According to DFT-r2SCAN, Li₂O₈Rh₃Y (R3̄m, no. 166) has an enthalpy of formation of -1.71 eV/atom.
At the DFT-r2SCAN level, RhZn₂Zr (Fm3̄m, no. 225) shows a ρ_calc of 8.81 g/cm³, a cohesive energy of 3.99 eV/atom and a N(E_F) of 0.376 per eV per atom.